First-principles data

* low-density amorphous structure of InGaZnO4 at 5.24 grams per cubic centimetre, In atom (neighbours O at 2.07, 2.09, 2.13, 2.13 and 2.21 Å; nearest metal Ga at 3.03 Å; 2.12 Å from the defect) at an O vacancy (charge +1; the missing O was bonded to 2 In and 2 Zn; nearest metals In at 1.8 Å, In at 2.1 Å, Zn at 2.2 Å, Zn at 2.3 Å and Ga at 3.4 Å): HSE06 on r²SCAN geometries (remark: a learned potential made the glass; this form is never the stable one in HSE06) spin-up minus spin-down s-electron count in the atomic PAW sphere 0.007 electrons, α minus β p-electron population in the atom's PAW sphere 0.016 electrons, net spin of d character in the atom's projector augmented-wave sphere 0.013 electrons